Crystal	Case	Functional	Remark	Surface density of contacts between the film's Zr and the electrode's Ti [per nm²]	Length of the shortest contact between zirconium in the film and titanium in the electrode [Å]	Interatomic distance averaged over Zr(film)···Ti(electrode) contacts [Å]
a shorted capacitor of polar (Pca21) Hf0.5Zr0.5O2 (001) between Ti-ended TiN(111) electrodes	8 cation planes thick, ordered alloy, rock-salt TiN strained to fit the film, abrupt single-domain model, polarization counted from cubic fluorite, with 1/2 O removed and 1/2 F added for each outermost cation at its top interface, polarized away from the top interface, at the interface that the polarization points toward	r²SCAN+rVV10	not checked against measurements; the film became distorted at an interface; the film reconstructed here	12.6	2.86	3.31